six-layer hexagonal barium ruthenate / mBEEF / density of states within about 0.4 eV of the Fermi level: 0.643 states/eV per atom
TaNbCN in P3m1 / PBEsol / density of states within about 0.4 eV of the Fermi level: 0.505 states/eV per atom
SrPdIn3Ga in Cm / r²SCAN / density of states within about 0.4 eV of the Fermi level: 0.363 states/eV per atom / shear modulus (Hill average): 27.46 GPa / Young's modulus (Hill average): 71.08 GPa / energy of mixing from SrPdIn4 and SrPdGa4 in the Cmcm structure: 7.250 meV/atom / Poisson's ratio (Hill average): 0.294 / longitudinal speed of sound in a polycrystal: 3.622 km/s
La6CoZn2 in P-62m, copper incorporated on the zinc sublattice, 1 out of 6 / HSEsol / density of states within about 0.4 eV of the Fermi level: 0.902 states/eV per atom
WSnS4, chromium incorporated on the tin sublattice in a sheet, 1 out of 6 / PBEsol (remark: doubtful) / density of states within about 0.4 eV of the Fermi level: 0.367 states/eV per atom
MgPt3 in Pm-3m, neutral Mg vacancy, 32-atom cell / PBEsol / density of states within about 0.4 eV of the Fermi level: 0.784 states/eV per atom
AgCr4MnSe8 in I-4m2, antimony incorporated on the selenium sublattice (next to 3 Cr and 1 Mn), 1 out of 16 / WC / density of states within about 0.4 eV of the Fermi level: 0.290 states/eV per atom / spin polarisation near the Fermi level: 69.12 % / net spin moment of the cell: 31.01 μB / largest spin moment on one atom: 4.391 μB
RuCuZn2 in C2/m, neutral Zn-on-Cu antisite, 36-atom cell / PBEsol / density of states within about 0.4 eV of the Fermi level: 0.545 states/eV per atom
Ta4SbS7 in C2/m, close pair / HSE03+SOC / density of states within about 0.4 eV of the Fermi level: 0.395 states/eV per atom
W3Mo4 in I4/mmm, neutral missing tungsten atom (next to 4 Mo and 4 W), supercell of 35 atoms / r²SCAN / density of states within about 0.4 eV of the Fermi level: 0.535 states/eV per atom
TaNb5Ir2 in P-4m2 / HISS / density of states within about 0.4 eV of the Fermi level: 0.425 states/eV per atom
NbNiSn in P63/mmc, Sb substituting for Sn, 1 in 12 / optB88-vdW / density of states within about 0.4 eV of the Fermi level: 0.893 states/eV per atom